First-principles data

chalcopyrite zinc silicon arsenide (I-42d, No. 122) / HSE06 with spin-orbit coupling where it matters, averaged at 300 K, over all directions / mean hole mass in HSE06 0.36 mₑ
wurtzite-kesterite Ag2ZnSiS4 / HSE06 with spin-orbit coupling where it matters, averaged at 300 K, over all directions / mean hole mass in HSE06 1.12 mₑ
PrCuS2 (P21/c) / HSE06 with spin-orbit coupling where it matters, averaged at 300 K, over all directions (remark: without spin-orbit coupling) / mean hole mass in HSE06 0.60 mₑ
Al8SbAs7 (F-43m, No. 216) / HSE06 with spin-orbit coupling where it matters, averaged at 300 K, over all directions / mean hole mass in HSE06 0.50 mₑ
CuRhSnS4 (Imma, No. 74) / HSE06 with spin-orbit coupling where it matters, averaged at 300 K, over all directions / mean hole mass in HSE06 1.05 mₑ
Cu2ZnSiTe2S2 (C2), carriers: holes / HSE06 with spin-orbit coupling where it matters, averaged at 300 K, over all directions / mean hole mass in HSE06 0.47 mₑ
Cu2MgSiTe4 (I-42m, No. 121) / HSE06 with spin-orbit coupling where it matters, averaged at 300 K, over all directions / mean hole mass in HSE06 0.45 mₑ
Cu2ZnSiSe3S (Cm) / HSE06 with spin-orbit coupling where it matters, averaged at 300 K, over all directions / mean hole mass in HSE06 0.64 mₑ